Computed values

Calculations on BaB2Br8 (space group C2/c) with r²SCAN+rVV10 yield a 5p orbital population per Ba atom (occupied states) of 6.0, a normalized first moment of the occupied Ba 5p projected density of states about the VBM of -11.84 eV, a 2p orbital population per B atom (occupied states) of 2.2, a 4p orbital population per Br atom (occupied states) of 5.3 and a normalized first moment of the occupied Br 4p projected density of states about the VBM of -1.79 eV.
With r²SCAN+rVV10, we obtain for the yttrium copper antimonide Y₆CuSb₂ (space group No. 189) a 4d orbital population per Y atom (occupied states) of 2.1, an occupied Y 4d band centre relative to E_F of -1.75 eV, a 3d orbital population per Cu atom (occupied states) of 9.6, an occupied Cu 3d band centre relative to E_F of -3.24 eV, a 5s orbital population per Sb atom (occupied states) of 1.5 and an occupied Sb 5s band centre relative to E_F of -9.95 eV.